Calculated properties

dried amorphous SiO2, with strained, exposed Si and 1.4 free OH per nm², C atom (bonded to 3 H and C; one of 4 alike) of intact adsorbed Hf(NEtMe)4, coverage 0.69 per nm² by HSE06 ΔSCF on r2SCAN+rVV10 geometries (remark: not checked against measurements; one small patch, and a learned potential made the glass; the surface is metastable, as it has a lower form; at best metastable, as a reacted form is lower) → core-level C 1s binding-energy shift (relative to C bonded to 3 H and C in gaseous Hf(NEtMe)4) 0.11 eV